First-principles data

| formula | space group | method | remark | mixing energy relative to CoRh2CuAl8 and CoPt2CuAl8 in the Cmmm structure [meV/atom] |
|---|---|---|---|---|
| CoPtRhCuAl8 | No. 65 | PBEsol | doubtful: the cell and its end members may not have kept one structure | 3.092 |